{"compound": "substitutional F at the O site in a-InGaZnO with In:Ga:Zn = 3:1:2", "method": "DD-PBE0", "remark": "a learned potential made the glass; not checked against measurements; the sites that gave a value needn't be typical; some of the neutral vacancies are shallow in r2SCAN, and may ionise in a larger cell", "standard deviation over sites of the Fermi level, counted upwards from the conduction band minimum, at which the ion takes two electrons and parts into a neutral O vacancy and a distant ion (charge +1) [eV]": 0.30}
{"compound": "ordinary Si-Si bond with an additional nitrogen atom close to the interface between SiO2 and Si0.5Ge0.5(001) coherently strained to Si", "system": "located in Si0.5Ge0.5, interface 1 at a distance of 1.6 Å", "method": "r2SCAN", "remark": "one site in one model; a metastable level in HSE06; its rebonding leaves an atom further out short of a bond; the same calculation in HSE06 missed its lab check", "transition level above valence band of Si0.5Ge0.5 (0/-1) [eV]": 0.03}
{"compound": "reaction MoO2Br2(g) + 2 (CH3)2NNH2(g) → MoN(s) + Br2(g) + 2 HCN(g) + 2 CO(g) + 7 H2(g) + 1/2 N2(g)", "method": "RPBE//rev-vdW-DF2", "remark": "this method missed its lab check, putting depositions too far uphill", "electronic reaction energy [eV]": 7.01, "reaction free energy with each gas at 1 bar (200 °C) [eV]": -0.69, "reaction free energy with each gas at 1 bar (300 °C) [eV]": -1.94, "reaction free energy with each gas at 1 bar (400 °C) [eV]": -3.20}
{"compound": "third saddle point on the aqueous path for Si-N bond breaking in Si(CH3)2(NH2)-NHSiH3 (cluster model for SiCN) by H3PO4 and H3O⁺", "system": "3 further explicit waters, etchant at 1 mol/L, its parts already together, associative path; at this point: Si-N breaks", "method": "B3LYP-D4/C-PCM", "Si-N distance (bond to the leaving group) [Å]": 2.829, "magnitude of the imaginary frequency [cm-1]": 45}
{"compound": "rutile SnO2", "space_group": "P42/mnm", "system": "Ni on Sn's site, charge -1, spin 3/2, about D2h symmetry, nucleus: Ni with 6 O at 2.00 to 2.03 Å, part of the defect and with the most spin", "method": "r²SCAN on HSE06 geometries", "remark": "transition-metal guests' couplings missed their lab check; the ground state is unsure; much of the isotropic part may be the PAW potential's error; the orbital term is left out, and may be large", "isotropic ⁶¹Ni hyperfine coupling a [MHz]": 61.3}
{"compound": "a shorted capacitor of wurtzite AlN (0001) between CoAl(110) electrodes", "system": "8 cation planes thick, CsCl-type CoAl strained to fit the film, abrupt single-domain model, polarized from bottom to top, with one N vacancy in the outermost layer at the bottom interface, one per 42 Å², neutral cell, planes counted from the interface that the polarization points away from", "method": "r²SCAN+rVV10", "remark": "not checked against measurements", "out-of-plane polar cation-anion offset in cation plane 8 [Å]": 0.64}
{"compound": "polar orthorhombic (Pca21) ZrO2 with Nd on 6.25% of the cation sites and compensating vacancies on 1.56% of the O sites", "system": "epitaxial constraint: polar phase (001), biaxial strain 0%, orientation of lowest energy for this phase, 1 SQS, Zr30Nd2O63", "method": "r²SCAN+rVV10", "mean Bader charge of Nd [e]": 2.20, "mean Bader charge of Zr [e]": 2.69, "mean Bader charge of O [e]": -1.35}
{"compound": "C_O+H near the a-SiO2/a-InGaZnO4 interface (model 2)", "system": "a-InGaZnO4 side of interface 2, d = 3.4 Å", "method": "HSE06", "remark": "one site in one model", "net spin moment (charge state -1) [μB]": 0.00}
{"compound": "α-cristobalite SiO2(101) with 4.9 Q³ silanols/nm²", "system": "C atom (in C3H9O4Si; bonded to 3 H and C) of the adsorbed product of the step O-SiHMe(OEt)* + O3 → O-SiH(OEt)(OOOMe)* (earlier: SiHMe(OEt)2 binds at O-H and loses OEt as EtOH), surface concentration Γ = 0.61 nm⁻²", "method": "r²SCAN ΔSCF on r²SCAN+rVV10 geometries", "remark": "not checked against measurements; the product may have lower forms", "core-level C 1s binding-energy shift (relative to C bonded to 3 H and C in gaseous SiHMe(OEt)2) [eV]": -0.16, "initial-state part of the C 1s shift (relative to C bonded to 3 H and C in gaseous SiHMe(OEt)2) [eV]": 0.53, "final-state (screening) part of the C 1s shift (relative to C bonded to 3 H and C in gaseous SiHMe(OEt)2) [eV]": -0.69}
{"compound": "an extra Ag atom in hydrogenated amorphous silicon nitride (SiN:H) with 20% H", "system": "charge +1, mean over cells", "method": "HSE06 on r²SCAN geometries", "remark": "not checked against measurements; the glass is a bond-switching model; the guest binds to a flaw of the glass in some cells", "barrier to migrate 10 Å from its lowest site [eV]": 1.12}
{"compound": "aqueous-phase oxidation of the germanium–silicon bond in Ge(SiH3)2(OH)-SiH3 (a model cluster for SiGe) using H2O2 as the oxidant along with HF", "system": "1 mol dm⁻³ preassociated etchant, 3 further water molecules treated explicitly, oxidation in more than one elementary step", "method": "ωB97M-V/C-PCM//B3LYP-D4", "remark": "this method missed its lab check; the change with temperature is unreliable; ωB97M-V's barriers for Ge and SiGe are far above those from measured etch rates", "log10 of the Eyring rate per bond in s⁻¹ (80 °C, 1 mol/L of preassociated etchant)": 0.9}
{"compound": "the reaction Rh(acac)(cod)* → Rh(cod)* + acac* on Rh(111) precovered with 4.5 C2H5 per nm²", "system": "1.57 nm² cell, acac: acetylacetonate, cod: 1,5-cyclooctadiene", "method": "r²SCAN+rVV10//rev-vdW-DF2", "remark": "the same calculation in rev-vdW-DF2 missed its lab check on clean surfaces' barriers; the barrier may be too high, as the path starts above the reactants' lowest state; the slab's lower magnetic state isn't used", "activation barrier from the adsorbed reactant [eV]": 0.99, "energy of the transition state relative to the gas-phase reactant [eV]": -0.03}
{"compound": "thermal ALD of ZrSi2 on Si-terminated ZrSi2(021) (axes c < a < b) from Zr(N(CH3)2)3Cp, then SiH3Cl", "system": "doses: 10 Pa for 2 s then 100 Pa for 10 s, with 5 s purges", "method": "a mean-field microkinetic model on r²SCAN+rVV10//rev-vdW-DF2 (worse than guessing on published processes)", "remark": "this model missed its lab check; the model has no sink for the precursor's carbon, so any that stays limits growth; no growth of ZrSi2, with solid Si3N4 favoured; that may be false, as this functional puts deposition too far uphill", "net Si growth per cycle (100 °C) [atoms/nm²]": 0.00, "net Zr growth per cycle (100 °C) [atoms/nm²]": 0.00}
{"compound": "gaseous Ni(MeCp)F", "system": "name: fluoro(methylcyclopentadienyl)nickel", "method": "binary-encounter-Bethe (BEB) theory on G0W0 levels//ωB97X-D3(BJ)", "remark": "not checked against measurements", "electron-impact ionization rate coefficient (Maxwellian electrons, kT = 2 eV) [m³/s]": 4.1e-16, "electron-impact ionization rate coefficient (Maxwellian electrons, kT = 3 eV) [m³/s]": 3.2e-15, "electron-impact ionization rate coefficient (Maxwellian electrons, kT = 5 eV) [m³/s]": 2.1e-14, "electron-impact ionization rate coefficient (Maxwellian electrons, kT = 10 eV) [m³/s]": 1.1e-13}
{"compound": "amorphous Ga2O3", "system": "O atom (bonded to 4 Ga; 2.53 Å from the defect) at an O vacancy (charge +2; the missing O was bonded to 3 Ga; nearest metals Ga at 1.4 Å, Ga at 2.0 Å, Ga at 2.3 Å, Ga at 2.7 Å and Ga at 3.3 Å)", "method": "r2SCAN", "remark": "such values missed their lab check; a learned potential made the glass; the sign means little, as η is near 1", "quadrupole coupling C_Q of ¹⁷O [MHz]": -3.63, "field-gradient asymmetry η": 0.98}
{"compound": "aqueous cleavage of the Al-O bond of Al(OH)2(H2O)-OSi(OH)3 (a cluster model of a silicate of Al) by water (helped by NH3)", "system": "3 extra explicit H2O, [etchant] = 1 M, hydrolysis pathway", "method": "PBE0-D3(BJ)/SMD//B3LYP-D4", "remark": "this method missed its lab check; includes the metal's uptake of water; the metal may hold too few waters; forms with a further bridge, which can be much lower, were left out", "Gibbs energy of the transition state relative to the separated reactants (Al-O breaks and H transfer, 25 °C) [kJ/mol]": 24.0}